{"compound": "Ba₂Ag", "space_group": "No. 62", "method": "GGA-PBEsol", "theoretical bandgap energy [eV]": 0.0}
{"compound": "CuZnAs(112̄0) surface", "space_group": "No. 186", "system": "t_film = 8.2 Å", "method": "HSE", "ionization energy [eV]": 4.9}